DFT results

1. rhombohedral indium hafnium sulfide (InHf₃S₆) [R-3]: r2SCAN+rVV10 cell volume per atom 26 Å^3/atom
2. BaSrCa3V3O13 [P-3]: r2SCAN+U largest local moment 0.88 μB, μ_0M 0.00 T, E(lowest non-FM order) − E(FM) -5 meV per magnetic atom
3. orthorhombic Re-Mn-Os-Ir compound Re₂MnOsIr₄ [Pmma]: r2SCAN meta-GGA bulk modulus 331 GPa
4. tetragonal SrAgCuGeS₄ [I-4]: r2SCAN+rVV10 net magnetization 0.0 μB per atom
5. AuInTe2 [P-4m2]: r2SCAN+rVV10 net magnetization 0.0 μB per atom
6. cubic Co-Ni-Al compound CoNiAl₂ [Fm-3m]: r2SCAN with the RPA's correction mean energy of a vacancy set including the random-phase approximation correction 1.22 eV
7. orthorhombic Zn₃IO₅F₃ [Cmmm]: r2SCAN+rVV10 cell volume per atom 11 Å^3/atom
8. trigonal Ti₄Al₂ON [P-3m1]: r2SCAN meta-GGA bulk modulus 167 GPa